DFT results

(10-10) Co3W surface [P-6m2, No. 187]; r2SCAN meta-GGA; specific surface energy 2.0 J/m²
LiFeAlH6 [P312], (21-30) surface, no spin; r2SCAN meta-GGA (remark: may be polar); specific surface energy 0.2 J/m²
Li3Ni2RuO6 [Fddd], (101) surface; r²SCAN+U; specific surface energy 1.2 J/m²
(01-1) CdBr2Cl3 surface [P-1, No. 2]; r²SCAN+rVV10; specific surface energy 0.2 J/m²
(001) TiAcBaS4 surface [P4/nmm, No. 129]; r2SCAN meta-GGA; specific surface energy 0.3 J/m²
(11-1) V2O5 surface [P21/c, No. 14]; r2SCAN meta-GGA; specific surface energy 0.4 J/m²
(010) Mn2MgNa2P2F2 surface [Cmce, No. 64]; r2SCAN meta-GGA; specific surface energy 1.2 J/m²
(111) Co3Si5 surface [P-4n2, No. 118]; r2SCAN meta-GGA (remark: perhaps lowered by a distortion); specific surface energy 0.8 J/m²
(0001) Al4Co2Mn surface [R-3m, No. 166]; r2SCAN meta-GGA; specific surface energy 1.9 J/m²
(310) AlFe7 surface [Im-3m, No. 229]; r2SCAN meta-GGA; specific surface energy 2.5 J/m²
(130) MnCaO3 surface [Cmcm, No. 63]; r2SCAN meta-GGA; specific surface energy 1.0 J/m²
(11-20) FeKO2 surface [P31c, No. 159]; r2SCAN meta-GGA; specific surface energy 0.7 J/m²
(001) Be5CaP4 surface [P2/m, No. 10]; r2SCAN meta-GGA; specific surface energy 0.5 J/m²
cyclododecasulfur (S), (001)-oriented surface; r²SCAN+D4; specific surface energy 0.1 J/m²
(001) Pd3Ni2 surface [P4/nmm, No. 129]; DFT (PBEsol); specific surface energy 1.8 J/m²
(11-26) Mn2Ti4Mg surface [R-3m, No. 166]; r2SCAN meta-GGA; specific surface energy 1.9 J/m²